Task: estimate the HSE06 result for In on Al's site in α-Al2O3 [R-3c] (charge -2, In relaxed off the site).
Answer: minimum principal value of the onsite force-constant tensor Φ_ii of the indium atom 8.0 eV/Å², middle eigenvalue of the on-site force-constant matrix of In 18.6 eV/Å² and on-site spring constant k_max of indium in the direction of greatest stiffness 18.6 eV/Å²

Q: What does HSE06 give for indium at the silicon position in 4H-silicon carbide (4H polytype, hexagonal (h) Si site, charge -1) (remark: from a small supercell, whose images affect the defect strongly)?
A: The minimum principal value of the onsite force-constant tensor Φ_ii of the indium atom is 20.9 eV/Å², the middle eigenvalue of the on-site force-constant matrix of In is 21.5 eV/Å² and the on-site spring constant k_max of indium in the direction of greatest stiffness is 21.5 eV/Å².